Relaxed structures from a DFT study of an N vacancy near the interface of pseudomorphic Al0.5Ga0.5N on GaN(0001)

They can include metastable forms and reference structures, such as a clean host or a free molecule. Learned potentials proposed many of the starting structures, and made any amorphous part.

A periodic cell (Al40Ga120N159, charge -1), relaxed in r2SCAN:
319
Lattice="12.7344 0 0 0 11.0283 0 0 0 25.6158" pbc="T T T"
N 3.182 1.85 0.675
N 9.549 1.846 0.68
N 6.371 1.851 0.723
N 12.733 1.851 0.723
N 1.589 4.603 0.677
N 4.777 4.605 0.723
N 7.957 4.604 0.681
N 11.143 4.606 0.727
N 3.185 7.362 0.721
N 6.367 7.358 0.676
N 9.552 7.361 0.726
N 12.731 7.358 0.676
N 1.591 10.12 0.721
N 4.775 10.118 0.676
N 7.962 10.119 0.723
N 11.139 10.117 0.678
Ga 1.596 0.935 1.343
Ga 4.77 0.929 1.331
Ga 11.136 0.925 1.339
Ga 3.178 3.686 1.34
Ga 9.545 3.683 1.342
Ga 1.585 6.44 1.337
Ga 4.781 6.446 1.349
Ga 7.953 6.44 1.343
Ga 3.188 9.204 1.345
Ga 6.364 9.194 1.334
Ga 12.726 9.194 1.335
Ga 7.964 0.931 1.351
Ga 0.005 3.691 1.353
Ga 6.372 3.691 1.353
Ga 11.148 6.446 1.355
Ga 9.556 9.202 1.353
N 1.591 0.945 3.291
N 4.775 0.943 3.283
N 7.961 0.935 3.302
N 11.14 0.933 3.295
N 0.003 3.699 3.306
N 3.181 3.698 3.297
N 6.368 3.699 3.305
N 9.549 3.691 3.3
N 1.589 6.45 3.291
N 7.957 6.449 3.3
N 4.777 6.452 3.299
N 11.145 6.451 3.308
N 3.185 9.212 3.294
N 6.371 9.2 3.288
N 9.553 9.204 3.305
N 12.727 9.2 3.288
Ga 3.184 1.859 3.932
Ga 6.368 1.858 3.934
Ga 9.552 1.854 3.943
Ga 12.732 1.858 3.934
Ga 4.774 4.619 3.945
Ga 7.96 4.614 3.947
Ga 11.141 4.613 3.944
Ga 0.005 7.366 3.949
Ga 3.183 7.37 3.93
Ga 6.365 7.367 3.947
Ga 9.55 7.366 3.947
Ga 1.582 10.132 3.914
Ga 4.785 10.133 3.917
Ga 7.958 10.123 3.938
Ga 11.143 10.124 3.941
Ga 1.593 4.62 3.95
N 3.184 1.865 5.881
N 6.373 1.869 5.886
N 9.551 1.858 5.896
N 12.728 1.868 5.886
N 1.595 4.633 5.904
N 4.772 4.631 5.901
N 7.961 4.62 5.9
N 11.141 4.62 5.899
N 0.01 7.367 5.903
N 3.184 7.39 5.876
N 6.36 7.368 5.901
N 9.551 7.367 5.904
N 1.569 10.146 5.855
N 4.799 10.146 5.857
N 7.961 10.127 5.891
N 11.141 10.127 5.893
Ga 1.588 0.947 6.518
Ga 4.779 0.949 6.517
Ga 7.957 0.938 6.532
Ga 11.145 0.938 6.532
Ga 0.003 3.705 6.536
Ga 3.184 3.702 6.535
Ga 6.364 3.705 6.536
Ga 9.551 3.697 6.538
Ga 0.002 9.207 6.53
Ga 3.183 9.249 6.464
Ga 6.366 9.207 6.529
Ga 9.55 9.208 6.537
Ga 1.617 6.474 6.57
Ga 4.752 6.473 6.565
Ga 7.952 6.457 6.551
Ga 11.151 6.456 6.551
N 3.184 9.342 8.361
N 7.957 0.932 8.487
N 11.143 0.932 8.486
N 1.579 0.969 8.466
N 4.787 0.971 8.463
N 0.003 3.71 8.487
N 3.183 3.699 8.48
N 6.363 3.711 8.486
N 9.55 3.692 8.492
N 1.651 6.489 8.53
N 4.724 6.486 8.525
N 7.944 6.458 8.507
N 11.159 6.457 8.51
N 0.001 9.199 8.48
N 6.367 9.2 8.479
N 9.551 9.201 8.49
Ga 9.551 1.848 9.123
Ga 3.184 1.861 9.111
Ga 6.369 1.869 9.124
Ga 12.73 1.868 9.125
Ga 1.606 4.632 9.134
Ga 4.76 4.631 9.135
Ga 7.956 4.615 9.129
Ga 11.145 4.612 9.133
Ga 9.55 7.362 9.138
Ga 7.953 10.114 9.125
Ga 11.149 10.115 9.123
Ga 1.583 10.157 9.087
Ga 4.786 10.16 9.085
Ga 0.045 7.362 9.164
Ga 6.327 7.363 9.163
Ga 3.192 7.579 9.246
N 1.566 10.13 11.043
N 4.808 10.143 11.037
N 3.184 1.811 11.063
N 6.378 1.829 11.079
N 9.552 1.825 11.078
N 12.717 1.82 11.08
N 1.577 4.517 11.072
N 4.778 4.523 11.077
N 7.96 4.59 11.082
N 11.137 4.585 11.088
N 0.124 7.301 11.119
N 6.243 7.302 11.117
N 9.547 7.326 11.095
N 7.952 10.076 11.082
N 11.15 10.077 11.077
Ga 3.192 9.082 11.433
Ga 1.591 0.907 11.698
Ga 4.776 0.911 11.708
Ga 7.957 0.895 11.702
Ga 11.14 0.89 11.713
Ga 3.177 3.634 11.714
Ga 6.373 3.663 11.711
Ga 9.546 3.669 11.72
Ga 12.725 3.655 11.713
Ga 7.903 6.425 11.722
Ga 11.195 6.425 11.712
Ga 0.03 9.153 11.709
Ga 6.334 9.155 11.705
Ga 9.552 9.168 11.708
Ga 1.842 6.328 11.804
Ga 4.507 6.34 11.788
N 3.216 9.137 13.529
N 1.624 0.909 13.655
N 4.74 0.874 13.678
N 7.99 0.914 13.659
N 11.107 0.876 13.684
N 3.148 3.626 13.694
N 9.517 3.638 13.69
N 0.025 3.663 13.672
N 6.399 3.666 13.67
N 4.823 6.409 13.743
N 7.927 6.394 13.691
N 11.171 6.43 13.668
N 6.337 9.147 13.678
N 12.702 9.146 13.681
N 9.581 9.188 13.664
N 1.535 6.367 13.777
Ga 1.62 10.059 14.218
Al 4.752 10.062 14.207
Ga 0.001 1.806 14.273
Al 3.182 1.809 14.26
Ga 6.364 1.809 14.271
Al 9.549 1.816 14.26
Al 1.585 4.556 14.292
Ga 4.775 4.558 14.296
Al 7.955 4.575 14.266
Ga 11.144 4.575 14.278
Ga 3.179 7.321 14.271
Al 6.368 7.328 14.267
Ga 9.55 7.33 14.269
Al 12.731 7.327 14.27
Ga 7.953 10.086 14.268
Al 11.146 10.085 14.258
N 4.729 10.062 16.126
N 0.027 1.83 16.237
N 3.149 1.794 16.16
N 6.394 1.831 16.236
N 9.515 1.801 16.16
N 1.557 4.541 16.187
N 7.923 4.557 16.166
N 11.17 4.593 16.242
N 6.34 7.318 16.171
N 12.691 7.319 16.173
N 3.21 7.354 16.246
N 9.578 7.35 16.236
N 1.629 10.1 16.205
N 7.986 10.109 16.233
N 11.108 10.072 16.159
N 4.802 4.581 16.257
Al 1.596 0.892 16.783
Ga 4.764 0.883 16.786
Al 7.961 0.902 16.794
Ga 11.132 0.894 16.799
Ga 3.175 3.642 16.812
Al -0.001 3.653 16.804
Al 6.37 3.655 16.802
Ga 9.54 3.654 16.801
Ga 1.58 6.409 16.791
Al 4.778 6.417 16.788
Ga 7.95 6.413 16.803
Al 11.143 6.419 16.801
Al 3.185 9.171 16.791
Ga 6.351 9.171 16.789
Al 9.553 9.174 16.793
Ga 12.731 9.171 16.79
N 1.625 0.922 18.686
N 7.993 0.926 18.692
N 0.03 3.68 18.7
N 6.403 3.68 18.698
N 4.809 6.439 18.691
N 11.174 6.44 18.698
N 3.217 9.2 18.691
N 9.584 9.198 18.691
N 4.742 0.883 18.755
N 11.107 0.887 18.763
N 3.15 3.64 18.773
N 9.517 3.644 18.765
N 1.557 6.4 18.763
N 7.926 6.401 18.767
N 6.331 9.162 18.758
N 12.703 9.162 18.759
Ga 0.007 1.826 19.328
Al 3.178 1.818 19.326
Ga 6.372 1.827 19.327
Al 9.544 1.823 19.329
Al 1.585 4.58 19.328
Ga 4.782 4.587 19.328
Al 7.954 4.58 19.331
Ga 11.147 4.587 19.332
Ga 3.189 7.343 19.322
Al 6.36 7.339 19.324
Ga 9.556 7.345 19.331
Al 12.729 7.338 19.324
Ga 1.598 10.1 19.328
Al 4.769 10.094 19.328
Ga 7.963 10.101 19.326
Al 11.137 10.094 19.326
N 3.147 1.808 21.221
N 9.514 1.812 21.224
N 1.554 4.568 21.223
N 7.923 4.568 21.225
N 6.331 7.327 21.22
N 12.697 7.326 21.221
N 4.739 10.082 21.222
N 11.105 10.082 21.221
N 0.03 1.849 21.293
N 6.397 1.849 21.293
N 4.806 4.607 21.293
N 11.172 4.607 21.296
N 3.214 7.365 21.29
N 9.581 7.365 21.295
N 1.622 10.121 21.293
N 7.989 10.122 21.291
Al 1.595 0.916 21.862
Ga 4.765 0.908 21.86
Al 7.962 0.916 21.861
Ga 11.132 0.908 21.86
Al 0.003 3.673 21.861
Ga 3.174 3.665 21.857
Al 6.37 3.674 21.861
Ga 9.541 3.666 21.863
Ga 1.582 6.423 21.857
Al 4.778 6.431 21.859
Ga 7.949 6.423 21.86
Al 11.146 6.431 21.862
Al 3.187 9.187 21.86
Ga 6.357 9.18 21.859
Al 9.554 9.188 21.861
Ga 12.724 9.18 21.859
N 1.627 0.942 23.757
N 4.741 0.901 23.82
N 7.995 0.941 23.757
N 11.107 0.901 23.82
N 0.035 3.699 23.757
N 3.148 3.659 23.817
N 6.403 3.699 23.757
N 9.515 3.658 23.823
N 1.556 6.415 23.818
N 7.924 6.415 23.82
N 4.811 6.456 23.755
N 11.177 6.455 23.757
N 3.219 9.213 23.756
N 6.333 9.172 23.819
N 9.586 9.212 23.757
N 12.698 9.172 23.819
Ga 0.003 1.844 24.388
Al 3.18 1.841 24.394
Ga 6.373 1.844 24.388
Al 9.547 1.839 24.398
Al 1.588 4.596 24.395
Ga 4.78 4.6 24.387
Al 7.955 4.596 24.399
Ga 11.147 4.601 24.391
Ga 3.188 7.357 24.387
Al 6.364 7.352 24.395
Ga 9.555 7.357 24.39
Al 12.73 7.352 24.395
Ga 1.596 10.114 24.387
Al 4.772 10.11 24.395
Ga 7.964 10.114 24.388
Al 11.138 10.11 24.396

A periodic cell (Al40Ga120N159, charge -1), relaxed in r2SCAN:
319
Lattice="12.7344 0 0 0 11.0283 0 0 0 25.6158" pbc="T T T"
N 0.01 1.835 0.728
N 3.188 1.829 0.678
N 6.375 1.83 0.721
N 9.557 1.832 0.68
N 1.596 4.59 0.677
N 4.784 4.588 0.722
N 7.967 4.587 0.675
N 11.154 4.592 0.726
N 0.007 7.348 0.679
N 3.193 7.348 0.722
N 6.375 7.347 0.676
N 9.564 7.349 0.723
N 1.6 10.105 0.725
N 4.779 10.104 0.675
N 7.97 10.105 0.722
N 11.15 10.104 0.681
Ga 4.776 0.909 1.339
Ga 11.146 0.911 1.342
Ga 3.183 3.666 1.335
Ga 6.383 3.67 1.344
Ga 9.556 3.668 1.339
Ga 1.595 6.425 1.338
Ga 4.79 6.43 1.346
Ga 7.965 6.424 1.332
Ga 0.004 9.181 1.345
Ga 3.196 9.188 1.35
Ga 6.369 9.185 1.334
Ga 1.604 0.915 1.356
Ga 7.973 0.916 1.351
Ga 0.015 3.674 1.355
Ga 11.16 6.431 1.353
Ga 9.565 9.189 1.351
N 1.606 0.908 3.31
N 4.784 0.906 3.296
N 7.976 0.911 3.302
N 11.156 0.911 3.299
N 0.019 3.67 3.307
N 3.189 3.662 3.289
N 6.388 3.66 3.293
N 9.568 3.666 3.295
N 1.606 6.423 3.292
N 4.796 6.422 3.295
N 7.981 6.421 3.284
N 11.166 6.426 3.306
N 0.014 9.179 3.303
N 3.198 9.182 3.299
N 6.377 9.187 3.287
N 9.568 9.184 3.302
Ga 0.015 1.831 3.945
Ga 3.197 1.828 3.946
Ga 6.378 1.822 3.937
Ga 9.566 1.83 3.942
Ga 1.609 4.592 3.948
Ga 4.79 4.573 3.916
Ga 7.976 4.585 3.933
Ga 11.16 4.586 3.941
Ga 3.2 7.342 3.931
Ga 6.393 7.348 3.918
Ga 9.571 7.343 3.934
Ga 1.609 10.096 3.95
Ga 4.785 10.097 3.946
Ga 7.972 10.099 3.936
Ga 11.159 10.102 3.944
Ga 0.024 7.342 3.952
N 0.021 1.833 5.9
N 3.2 1.822 5.898
N 6.379 1.81 5.89
N 9.568 1.827 5.895
N 1.615 4.597 5.902
N 4.796 4.554 5.857
N 7.98 4.579 5.883
N 11.167 4.585 5.896
N 0.038 7.34 5.906
N 3.219 7.332 5.877
N 9.583 7.342 5.886
N 6.413 7.351 5.857
N 1.618 10.089 5.906
N 4.782 10.088 5.9
N 7.976 10.097 5.889
N 11.162 10.102 5.897
Ga 1.609 0.902 6.542
Ga 4.785 0.894 6.546
Ga 7.975 0.904 6.533
Ga 11.162 0.914 6.538
Ga 0.029 3.675 6.548
Ga 3.201 3.664 6.532
Ga 6.387 3.652 6.52
Ga 9.573 3.667 6.531
Ga 4.827 6.401 6.464
Ga 7.989 6.421 6.518
Ga 11.174 6.425 6.536
Ga 0.019 9.18 6.542
Ga 6.38 9.178 6.529
Ga 9.568 9.179 6.532
Ga 1.643 6.434 6.57
Ga 3.203 9.147 6.569
N 4.908 6.352 8.362
N 1.604 0.902 8.492
N 4.776 0.882 8.502
N 7.975 0.9 8.486
N 11.161 0.922 8.49
N 6.405 3.627 8.471
N 0.038 3.687 8.506
N 3.195 3.666 8.483
N 9.579 3.667 8.482
N 8.014 6.413 8.465
N 11.182 6.429 8.486
N 1.67 6.458 8.528
N 3.193 9.113 8.53
N 0.007 9.188 8.488
N 6.371 9.18 8.479
N 9.562 9.182 8.487
Ga 0.021 1.843 9.134
Ga 3.191 1.831 9.129
Ga 6.372 1.8 9.128
Ga 9.561 1.831 9.122
Ga 4.815 4.557 9.088
Ga 7.979 4.578 9.11
Ga 11.166 4.595 9.129
Ga 6.417 7.33 9.084
Ga 9.584 7.342 9.124
Ga 0.045 7.352 9.137
Ga 1.608 10.083 9.142
Ga 7.959 10.091 9.124
Ga 11.153 10.109 9.126
Ga 1.631 4.632 9.164
Ga 3.382 7.237 9.249
Ga 4.755 10.06 9.162
N 4.796 4.55 11.043
N 6.407 7.351 11.036
N 6.335 1.793 11.085
N 9.535 1.843 11.076
N 3.167 1.859 11.082
N 12.726 1.899 11.091
N 7.96 4.58 11.064
N 11.136 4.608 11.085
N 1.628 4.744 11.12
N 9.534 7.354 11.08
N 12.666 7.39 11.075
N 4.656 10.015 11.117
N 7.919 10.102 11.08
N 11.102 10.142 11.078
N 1.517 10.165 11.083
Ga 4.684 6.481 11.434
Ga 1.574 0.95 11.714
Ga 4.721 0.864 11.717
Ga 7.943 0.909 11.707
Ga 11.136 0.95 11.717
Ga 3.178 3.716 11.71
Ga 6.362 3.654 11.696
Ga 9.549 3.678 11.715
Ga 0.033 3.757 11.713
Ga 7.945 6.421 11.706
Ga 11.126 6.446 11.713
Ga 6.31 9.17 11.704
Ga 9.521 9.195 11.703
Ga 12.685 9.218 11.72
Ga 1.638 6.718 11.801
Ga 2.958 9.014 11.792
N 4.744 6.487 13.528
N 4.724 0.912 13.687
N 7.972 0.945 13.663
N 11.093 0.916 13.687
N 1.6 0.958 13.672
N 0.013 3.712 13.669
N 3.133 3.672 13.682
N 6.381 3.705 13.652
N 9.504 3.667 13.685
N 7.899 6.419 13.675
N 11.143 6.465 13.672
N 3.183 9.249 13.748
N 6.31 9.183 13.677
N 9.556 9.218 13.661
N 12.671 9.188 13.698
N 1.509 6.423 13.774
Ga 4.751 4.642 14.216
Al 6.312 7.353 14.205
Al 9.531 1.848 14.262
Al 3.167 1.855 14.261
Ga 6.344 1.851 14.265
Ga 12.715 1.859 14.275
Al 1.572 4.61 14.27
Al 7.939 4.603 14.254
Ga 11.127 4.61 14.278
Ga 3.155 7.368 14.272
Ga 9.518 7.362 14.272
Al 12.698 7.369 14.292
Ga 1.558 10.135 14.298
Al 4.753 10.124 14.268
Ga 7.931 10.113 14.268
Al 11.116 10.123 14.265
N 6.303 7.335 16.125
N 3.135 1.829 16.163
N 9.499 1.828 16.161
N 0.009 1.867 16.241
N 6.38 1.866 16.231
N 1.542 4.577 16.174
N 4.79 4.632 16.203
N 7.91 4.584 16.153
N 11.154 4.622 16.242
N 3.199 7.375 16.247
N 9.554 7.378 16.237
N 12.669 7.35 16.188
N 4.733 10.104 16.171
N 7.968 10.133 16.234
N 11.084 10.103 16.165
N 1.592 10.143 16.26
Al 1.578 0.937 16.803
Ga 4.753 0.925 16.8
Al 7.943 0.929 16.792
Ga 11.116 0.925 16.802
Ga 3.167 3.685 16.79
Al 6.35 3.692 16.779
Ga 9.524 3.681 16.799
Al 12.722 3.688 16.802
Ga 1.565 6.437 16.793
Al 4.759 6.443 16.791
Ga 7.92 6.439 16.784
Al 11.12 6.445 16.805
Al 3.171 9.203 16.788
Ga 6.34 9.185 16.789
Al 9.533 9.201 16.796
Ga 12.701 9.201 16.814
N 7.98 0.945 18.691
N 1.614 0.951 18.7
N 0.02 3.703 18.699
N 6.387 3.704 18.682
N 4.8 6.458 18.69
N 11.159 6.459 18.7
N 3.205 9.218 18.691
N 9.572 9.217 18.694
N 4.732 0.908 18.765
N 11.097 0.907 18.767
N 3.144 3.666 18.759
N 9.504 3.663 18.763
N 1.545 6.421 18.764
N 7.91 6.421 18.754
N 6.323 9.172 18.758
N 12.686 9.18 18.775
Al 3.17 1.844 19.328
Al 9.533 1.841 19.328
Ga 12.729 1.849 19.333
Ga 6.363 1.851 19.325
Al 1.578 4.599 19.325
Ga 4.772 4.606 19.327
Al 7.94 4.599 19.322
Ga 11.136 4.604 19.332
Ga 3.178 7.363 19.323
Al 6.35 7.354 19.328
Ga 9.54 7.362 19.328
Al 12.717 7.355 19.329
Ga 1.588 10.121 19.329
Al 4.76 10.111 19.323
Ga 7.951 10.118 19.326
Al 11.124 10.113 19.334
N 3.142 1.821 21.223
N 9.508 1.82 21.223
N 1.551 4.576 21.222
N 7.916 4.577 21.219
N 6.325 7.334 21.222
N 12.692 7.334 21.224
N 4.734 10.091 21.22
N 11.099 10.092 21.227
N 0.024 1.858 21.297
N 6.393 1.86 21.291
N 4.801 4.616 21.292
N 11.167 4.615 21.296
N 3.209 7.373 21.291
N 9.574 7.373 21.293
N 1.617 10.13 21.294
N 7.983 10.13 21.292
Al 1.591 0.924 21.863
Ga 4.761 0.916 21.857
Al 7.957 0.924 21.861
Ga 11.127 0.917 21.863
Al -0.001 3.681 21.863
Ga 3.17 3.674 21.86
Al 6.366 3.681 21.861
Ga 9.535 3.673 21.86
Ga 1.578 6.43 21.858
Al 4.774 6.438 21.86
Ga 7.944 6.43 21.86
Al 11.141 6.438 21.862
Al 3.183 9.195 21.859
Ga 6.352 9.187 21.859
Al 9.548 9.195 21.863
Ga 12.72 9.188 21.86
N 1.628 0.939 23.758
N 4.741 0.898 23.817
N 7.996 0.939 23.756
N 11.109 0.898 23.823
N 0.037 3.696 23.758
N 3.15 3.654 23.82
N 6.404 3.695 23.756
N 9.518 3.654 23.82
N 1.558 6.412 23.819
N 7.926 6.411 23.82
N 4.812 6.453 23.756
N 11.18 6.453 23.758
N 3.22 9.21 23.756
N 6.333 9.169 23.819
N 9.588 9.21 23.758
N 12.7 9.169 23.821
Ga 0.007 1.84 24.392
Al 3.182 1.834 24.396
Ga 6.373 1.838 24.387
Al 9.55 1.835 24.398
Al 1.59 4.592 24.396
Ga 4.782 4.596 24.387
Al 7.959 4.591 24.395
Ga 11.149 4.597 24.39
Al -0.001 7.349 24.397
Al 6.366 7.349 24.395
Ga 3.19 7.354 24.387
Ga 9.559 7.354 24.389
Ga 1.597 10.111 24.39
Al 4.773 10.106 24.394
Ga 7.965 10.111 24.388
Al 11.142 10.106 24.399

A periodic cell (Al40Ga120N159, net moment 1 μB), relaxed in r2SCAN:
319
Lattice="12.7344 0 0 0 11.0283 0 0 0 25.6158" pbc="T T T"
N 3.177 1.833 0.682
N 6.363 1.836 0.729
N 9.543 1.834 0.682
N 12.731 1.834 0.726
N 1.585 4.59 0.681
N 4.772 4.593 0.727
N 7.951 4.591 0.682
N 11.138 4.592 0.726
N 6.359 7.349 0.682
N 12.726 7.349 0.681
N 3.18 7.35 0.727
N 9.545 7.35 0.727
N 1.589 10.107 0.726
N 4.769 10.105 0.683
N 7.954 10.107 0.729
N 11.135 10.105 0.681
Ga 4.765 0.912 1.341
Ga 11.131 0.913 1.337
Ga 3.174 3.669 1.337
Ga 9.539 3.67 1.337
Ga 12.733 3.674 1.347
Ga 1.58 6.426 1.335
Ga 4.775 6.433 1.35
Ga 7.946 6.427 1.339
Ga 11.14 6.433 1.347
Ga 3.184 9.19 1.35
Ga 6.356 9.184 1.341
Ga 9.55 9.191 1.35
Ga 12.724 9.186 1.336
Ga 1.592 0.918 1.351
Ga 7.958 0.919 1.351
Ga 6.366 3.676 1.352
N 1.587 0.913 3.306
N 4.766 0.91 3.302
N 7.951 0.916 3.307
N 11.131 0.913 3.297
N 3.176 3.667 3.296
N 6.358 3.673 3.308
N 9.537 3.67 3.297
N 12.725 3.668 3.3
N 1.579 6.425 3.295
N 4.767 6.429 3.305
N 7.944 6.428 3.3
N 11.131 6.428 3.3
N 3.177 9.185 3.304
N 6.355 9.184 3.303
N 9.543 9.187 3.304
N 12.725 9.187 3.295
Ga 3.176 1.832 3.939
Ga 6.357 1.834 3.937
Ga 9.543 1.834 3.937
Ga 12.726 1.829 3.933
Ga 1.583 4.583 3.926
Ga 4.765 4.592 3.937
Ga 7.949 4.59 3.939
Ga 11.132 4.588 3.929
Ga 3.172 7.346 3.929
Ga 6.355 7.347 3.942
Ga 9.538 7.347 3.931
Ga 12.72 7.349 3.926
Ga 1.585 10.101 3.937
Ga 4.765 10.102 3.944
Ga 7.949 10.105 3.935
Ga 11.135 10.105 3.936
N 3.174 1.829 5.896
N 6.354 1.835 5.896
N 9.541 1.832 5.894
N 12.727 1.822 5.891
N 1.579 4.574 5.879
N 4.761 4.596 5.899
N 7.945 4.589 5.896
N 11.13 4.586 5.887
N 3.163 7.34 5.887
N 6.346 7.345 5.903
N 9.532 7.346 5.889
N 12.71 7.35 5.878
N 1.588 10.096 5.899
N 4.759 10.097 5.904
N 7.948 10.105 5.893
N 11.133 10.102 5.892
Ga 1.585 0.905 6.533
Ga 4.765 0.91 6.531
Ga 7.947 0.916 6.529
Ga 11.132 0.911 6.527
Ga 3.174 3.668 6.526
Ga 6.351 3.674 6.534
Ga 9.538 3.671 6.526
Ga 12.72 3.661 6.519
Ga 1.563 6.416 6.488
Ga 4.748 6.433 6.541
Ga 7.942 6.428 6.528
Ga 11.124 6.425 6.518
Ga 3.172 9.166 6.543
Ga 6.358 9.186 6.53
Ga 9.54 9.184 6.526
Ga 12.725 9.184 6.524
N 1.522 6.39 8.426
N 1.591 0.896 8.495
N 4.767 0.908 8.486
N 7.947 0.921 8.488
N 11.133 0.909 8.482
N 12.713 3.649 8.477
N 3.176 3.669 8.482
N 6.344 3.683 8.496
N 9.534 3.672 8.481
N 4.731 6.447 8.516
N 7.935 6.431 8.483
N 11.113 6.422 8.476
N 3.178 9.143 8.519
N 6.364 9.19 8.483
N 9.543 9.186 8.485
N 12.731 9.184 8.481
Ga 3.181 1.831 9.119
Ga 6.354 1.84 9.123
Ga 9.545 1.835 9.116
Ga 12.728 1.816 9.12
Ga 1.57 4.568 9.096
Ga 4.753 4.608 9.139
Ga 7.946 4.595 9.118
Ga 11.129 4.584 9.113
Ga 9.53 7.347 9.118
Ga 12.704 7.343 9.095
Ga 6.349 7.356 9.121
Ga 1.597 10.082 9.139
Ga 4.772 10.097 9.123
Ga 7.954 10.111 9.12
Ga 11.14 10.102 9.116
Ga 3.08 7.288 9.163
N 12.726 7.354 11.05
N 0.017 1.81 11.079
N 3.195 1.849 11.074
N 9.561 1.842 11.072
N 6.362 1.873 11.082
N 1.586 4.575 11.05
N 7.96 4.606 11.073
N 11.141 4.585 11.072
N 4.745 4.686 11.1
N 6.394 7.376 11.07
N 9.554 7.353 11.076
N 1.661 10.044 11.099
N 4.813 10.135 11.072
N 7.976 10.127 11.079
N 11.166 10.107 11.071
Ga 1.634 6.449 11.588
Ga 1.623 0.89 11.707
Ga 4.782 0.935 11.722
Ga 7.961 0.94 11.705
Ga 11.148 0.913 11.716
Ga 0.001 3.662 11.7
Ga 3.183 3.692 11.713
Ga 6.351 3.723 11.709
Ga 9.546 3.677 11.714
Ga 7.964 6.438 11.72
Ga 11.148 6.426 11.7
Ga 4.742 6.581 11.74
Ga 3.3 9.101 11.744
Ga 0.023 9.182 11.712
Ga 6.391 9.207 11.72
Ga 9.567 9.195 11.703
N 1.595 6.433 13.606
N 1.634 0.94 13.657
N 4.754 0.91 13.687
N 7.998 0.947 13.658
N 11.119 0.905 13.682
N 0.04 3.699 13.651
N 3.161 3.662 13.678
N 6.404 3.706 13.66
N 9.525 3.664 13.681
N 7.939 6.423 13.686
N 4.822 6.459 13.693
N 11.187 6.454 13.651
N 3.229 9.223 13.697
N 6.35 9.182 13.688
N 9.594 9.214 13.657
N 12.714 9.178 13.676
Al 1.605 4.611 14.235
Al 0.023 7.355 14.234
Ga 0.012 1.843 14.271
Al 3.191 1.844 14.264
Al 9.559 1.844 14.263
Ga 6.377 1.85 14.276
Ga 4.782 4.601 14.278
Al 7.966 4.603 14.266
Ga 11.152 4.599 14.271
Ga 3.195 7.361 14.285
Al 6.385 7.364 14.276
Ga 9.567 7.359 14.274
Ga 1.601 10.116 14.278
Al 4.794 10.122 14.278
Ga 7.974 10.119 14.277
Al 11.154 10.113 14.261
N 1.565 4.589 16.138
N 12.717 7.333 16.137
N 3.156 1.825 16.159
N 9.526 1.824 16.159
N 0.038 1.861 16.23
N 6.405 1.862 16.235
N 4.811 4.616 16.238
N 7.933 4.581 16.161
N 11.179 4.617 16.229
N 6.346 7.341 16.169
N 3.218 7.373 16.241
N 9.592 7.375 16.232
N 1.627 10.132 16.237
N 4.755 10.098 16.17
N 8 10.133 16.236
N 11.12 10.094 16.157
Al 1.602 0.927 16.799
Ga 4.775 0.924 16.808
Al 7.971 0.928 16.8
Ga 11.143 0.919 16.802
Al 0.014 3.686 16.79
Ga 3.179 3.68 16.799
Al 6.378 3.684 16.802
Ga 9.551 3.676 16.803
Ga 1.591 6.433 16.804
Al 4.788 6.44 16.8
Ga 7.963 6.434 16.807
Al 11.16 6.441 16.79
Ga 0.001 9.185 16.798
Al 3.195 9.199 16.8
Ga 6.371 9.193 16.811
Al 9.565 9.198 16.799
N 1.631 0.943 18.693
N 7.999 0.943 18.694
N 0.042 3.701 18.686
N 6.407 3.7 18.695
N 4.816 6.457 18.695
N 11.185 6.457 18.687
N 3.224 9.214 18.694
N 9.591 9.214 18.693
N 4.748 0.906 18.766
N 11.116 0.903 18.762
N 3.154 3.662 18.76
N 9.524 3.661 18.763
N 1.564 6.417 18.762
N 7.934 6.418 18.765
N 6.341 9.176 18.769
N 12.707 9.172 18.759
Ga 0.012 1.847 19.331
Al 3.182 1.84 19.332
Ga 6.38 1.846 19.335
Al 9.552 1.838 19.332
Al 1.591 4.595 19.333
Ga 4.786 4.603 19.333
Al 7.96 4.595 19.334
Ga 11.156 4.603 19.329
Al 0 7.352 19.332
Ga 3.196 7.36 19.333
Al 6.368 7.353 19.334
Ga 9.566 7.359 19.332
Ga 1.603 10.116 19.332
Al 4.775 10.111 19.334
Ga 7.973 10.117 19.336
Al 11.144 10.109 19.331
N 3.149 1.819 21.225
N 9.517 1.819 21.225
N 1.557 4.575 21.224
N 7.925 4.575 21.226
N 6.333 7.333 21.226
N 12.7 7.332 21.224
N 4.741 10.09 21.226
N 11.109 10.09 21.223
N 0.033 1.858 21.293
N 6.4 1.857 21.297
N 4.808 4.614 21.295
N 11.176 4.615 21.292
N 3.216 7.371 21.295
N 9.585 7.371 21.294
N 1.624 10.129 21.294
N 7.993 10.129 21.297
Al 1.597 0.923 21.864
Ga 4.768 0.915 21.865
Al 7.965 0.923 21.867
Ga 11.135 0.915 21.863
Al 0.005 3.68 21.865
Ga 3.176 3.672 21.865
Al 6.373 3.68 21.866
Ga 9.543 3.672 21.863
Ga 1.584 6.429 21.864
Al 4.781 6.437 21.865
Ga 7.952 6.429 21.864
Al 11.148 6.437 21.865
Al 3.189 9.194 21.865
Ga 6.36 9.186 21.865
Al 9.557 9.194 21.865
Ga 12.727 9.186 21.864
N 1.626 0.939 23.759
N 4.739 0.898 23.824
N 7.993 0.939 23.762
N 11.106 0.898 23.822
N 0.034 3.696 23.76
N 3.147 3.655 23.824
N 6.401 3.696 23.761
N 9.514 3.655 23.823
N 1.555 6.412 23.823
N 7.923 6.412 23.823
N 4.809 6.453 23.76
N 11.176 6.453 23.76
N 3.218 9.21 23.76
N 6.331 9.17 23.824
N 9.585 9.21 23.76
N 12.698 9.169 23.823
Ga 0.003 1.839 24.39
Al 3.179 1.835 24.399
Ga 6.37 1.84 24.392
Al 9.546 1.835 24.399
Al 1.587 4.592 24.398
Ga 4.778 4.597 24.391
Al 7.954 4.593 24.399
Ga 11.145 4.596 24.39
Al 6.362 7.35 24.399
Al 12.729 7.349 24.398
Ga 3.187 7.354 24.391
Ga 9.553 7.354 24.391
Ga 1.595 10.111 24.39
Al 4.771 10.107 24.4
Ga 7.962 10.111 24.392
Al 11.137 10.107 24.398
